First-principles data

Calculations on neutral Al on the As site (AlAs) (site 1 of 5) in Ga<sub>5</sub>Al<sub>2</sub>As<sub>5</sub>Sb<sub>2</sub> (P1) (vs. pure elements, 28 atoms/cell) with AM05 (remark: doubtful: it includes the strain energy of another functional's geometry) yield a formation energy of 2.31 eV.